Calculated properties

compound	system	method	charge on Rh in the first product from Hirshfeld population analysis [e]	length of the newly formed Br–H bond in the second product [angstrom]	Mayer bond order of the new Br-H bond in the second product	Hirshfeld charge on Br in the second product [e]
gas-phase abstraction Rh(MeCp)(chd) + Br → Rh(cyclo[C(CH2)CHCHCHCH])(chd) + HBr	chd: 1,3-cyclohexadiene	ωB97X-D3(BJ)	0.33	1.42	0.99	-0.10